{"compound": "amorphous In2O3", "system": "metal atom (of those within 4 Å) whose 1s level changes most at an O vacancy (charge +2)", "method": "r²SCAN ΔSCF", "remark": "not checked against measurements; a learned potential made the glass; some sites aren't minima in HSE06; some sites include a lasting rearrangement of the glass", "scatter (1σ) of the core-level In 3d binding-energy shift (over 16 sites where that is In) [eV]": 0.25}
{"compound": "a-In–Ga–Zn–O with cation ratio In:Ga:Zn = 1:1:4", "system": "metal atom (of those within 4 Å) whose 1s level changes most at interstitial H (charge +1)", "method": "LAK ΔSCF on r²SCAN geometries", "remark": "not checked against measurements; a learned potential made the glass; most sites include a lasting rearrangement of the glass", "scatter (1σ) of the core-level In 3d binding-energy shift (over 4 sites where that is In) [eV]": 0.34}
{"compound": "a-In–Ga–Zn–O with cation ratio In:Ga:Zn = 3:1:1", "system": "metal atom (of those within 4 Å) whose 1s level changes most at an O vacancy (charge +2)", "method": "LAK ΔSCF on r²SCAN geometries", "remark": "not checked against measurements; a learned potential made the glass; some sites aren't minima in HSE06; some sites include a lasting rearrangement of the glass", "scatter (1σ) of the core-level In 3d binding-energy shift (over 10 sites where that is In) [eV]": 0.28}
{"compound": "a-In–Ga–Zn–O with cation ratio In:Ga:Zn = 2:1:1", "system": "metal with a share of the trapped electrons at interstitial H (charge -1; with two electrons trapped on metals)", "method": "r²SCAN ΔSCF", "remark": "not checked against measurements; a learned potential made the glass; most sites may ionize in a larger cell; some sites aren't minima in HSE06; most sites include a lasting rearrangement of the glass; most sites are probably less stable than at charge +1", "scatter (1σ) of the core-level In 3d binding-energy shift (over 36 sites where that is In) [eV]": 0.29}